First-principles data

Cu3RhN (Pm-3m) by PBEsol => calculated electronic band gap 0.0 eV
Ni2PdCoGe2Si2 (Pmm2), SL with (m, n) = (1, 1) by rSCAN (remark: doubtful: it includes the strain energy of another functional's geometry) => ΔEf -0.2 eV/atom